DFT results

formula, space group, case, functional, result
tetragonal Mg₂CdZn₂S₅, I4̄m2, -, HSE06, computed smallest direct gap 3.364 eV
tetragonal Ta₈Pd, I4/mmm, under 3 GPa, SevenNet-l3i5 (machine-learned potential), lowest optical phonon at the zone centre (negative if imaginary) 60.73 cm⁻¹